Computed values

Compound, Space group, Case, Method, Result, experimental value
α-GaN, -, "+2% [1-100] uniaxial strain, lateral dimensions fixed", PBE, lowest zone-centre optic mode frequency (negative when imaginary) 137.3 cm^-1; mean clamped-ion dielectric constant 6.151; isotropically averaged refractive index n(λ → ∞) 2.480, "unstrained GaN (hexagonal, P63mc): electronic permittivity 5.35 (298 K); unstrained GaN (wurtzite, P63mc): refractive index 2.6 (at 360 nm, near band-gap wavelength)"
Nb3AsP2, Fdd2, -, PET-OMat-S (machine-learned potential), lowest zone-centre optic mode frequency (negative when imaginary) 127.1 cm^-1, -
ordered Sc0.5In0.5N, P3m1, -, PET-OMAD-S (machine-learned potential), lowest zone-centre optic mode frequency (negative when imaginary) 115.3 cm^-1, -
α-quartz SiO2, -, biaxially strained by +0.75% in the (0001) plane, non-SCC DFTB (tight binding), lowest zone-centre optic mode frequency (negative when imaginary) 105.8 cm^-1, -
LiAuO, Cmme, -, PBEsol, lowest zone-centre optic mode frequency (negative when imaginary) -40.26 cm^-1, -
As2S3, C2/m, on the lattice of As2Se3, PET-MAD-S 1.6+D3(BJ) (machine-learned potential), lowest zone-centre optic mode frequency (negative when imaginary) 16.22 cm^-1, -
zinc-blende InP, -, "(001)-plane biaxial strain: +3%, cell clamped out of plane", PBEsol, lowest zone-centre optic mode frequency (negative when imaginary) 274.3 cm^-1, -
Ga3AlAs4, Amm2, +2.25% shear strain between [100] and [010], MACE-MPA-0 (machine-learned potential), lowest zone-centre optic mode frequency (negative when imaginary) 59.42 cm^-1, -
rock-salt BaSe, Fm-3m, +2.4% [111] uniaxial strain, PBEsol, lowest zone-centre optic mode frequency (negative when imaginary) 103.8 cm^-1; mean clamped-ion dielectric constant 5.474; isotropically averaged refractive index n(λ → ∞) 2.340; n_e − n_o 0.016, "unstrained BaSe (cubic, Fm-3m): refractive index 2.268 (at 589 nm, 298 K); unstrained BaSe (rock-salt, Fm-3m): electronic permittivity 4.97"
TiNb5W2C4, Pm, -, PET-MAD-S 1.6 (machine-learned potential), lowest zone-centre optic mode frequency (negative when imaginary) 92.90 cm^-1, -
CaMgAsI, Pmm2, -, PBEsol, lowest zone-centre optic mode frequency (negative when imaginary) 32.81 cm^-1, -
NaLiHgTe2, P-4m2, -, PET-OMAD-S (machine-learned potential), lowest zone-centre optic mode frequency (negative when imaginary) 34.64 cm^-1, -